Crystal; Symmetry; System; Functional; Remark; Result
Sc₃RhNi₂ (110) surface; P4/mmm; 4.4 Å thick layer; r2SCAN meta-GGA; -; "avg. NN distance rNN 2.510 Å; z_max − z_min of the slab's atomic positions 2.370 Å; minimum nearest-neighbour distance 2.480 Å"
CdZn₄SeTe₄; Cm; neutral vacant Te site (Va_Te) (site 4 of 4), 30-atom supercell; DFT (PBEsol); doubtful: this method may have relaxed the cell to another structure than the given one; "calculated widest band gap in the vicinity of the Fermi level 0.658 eV; calculated electronic gap between occupied and empty levels 0.658 eV"
InGa2P2Sb; Imm2; (010) surface, 4.1 Å film; r2SCAN meta-GGA; -; electron affinity χ 3.7 eV
CaPd₂Au₁₀; P1̄; neutral Pd interstitial (Pdᵢ), 26-atom supercell, referenced to the pure elements; HSE06 hybrid DFT; doubtful: it includes the strain energy of another functional's geometry; E_form 0.7 eV
Cu2SnCl6; R3; sheet, 4 layers; HSE06+D3; doubtful; ionization energy 6.8 eV
ordered W₁.₅Mo₁.₅Al (101̄0) surface; R32; 4.0 Å thick layer; EAM (force field); -; E_surf 1.7 J m⁻²
In2Ga3Al2Sb7; Imm2; neutral Al-on-Sb antisite (site 5 of 7), 28-atom cell, from the pure elements; rev-vdW-DF2; doubtful: it includes the strain energy of another functional's geometry; E_form 1.2 eV
LiBa₂RuO₆ (110) surface; Fm3̄m; 11.3 Å thick layer; PBEsol+DMFT; -; "maximum PM-phase persistent d-shell moment 0.945 Bohr magnetons; largest unscreened (instantaneous) d-shell local moment 1.858 Bohr magnetons; quasiparticle mass renormalization 1.490"